Calculated properties

ωB97X-D3(BJ) predicts that gaseous PbI2⁺ (doublet, rearranged, cation of: lead diiodide) has a shortest lead–iodine distance of 2.793 Å and an I–Pb–I interatomic angle of 69 °.